Q: What does PBEsol give for Mo₂N in R-3m, #166 (-2.25% biaxial strain in the (0001) plane)?
A: The calculated band gap Eg is 0.0 eV.
In experiments on unstrained Mo2N (phase not stated), the band gap is 0 eV (a metal, no gap).